Calculated properties

DFT (r2SCAN) run on TaC in Fm-3m, I bound to the Ta vacancy, nearest neighbors of I: 6 C (remark: not checked against measurements; the small cell strains the interstitial, raising its energy) finished: binding energy of interstitial I to the vacancy (positive if they attract, without zero-point energy) = 7.24 eV, binding energy of interstitial I to the vacancy (positive if they attract, with zero-point energy) = 7.25 eV
RPBE on rescaled r²SCAN geometries run on TaN in P-6m2, I trapped at a vacancy of N, I next to 6 Ta and 8 N (remark: not checked against measurements; the small cell strains the interstitial, raising its energy; the small cell strains the trapped impurity, raising its energy) finished: binding energy of interstitial I to the vacancy (positive if they attract, without zero-point energy) = 7.68 eV, binding energy of interstitial I to the vacancy (positive if they attract, with zero-point energy from r2SCAN) = 7.68 eV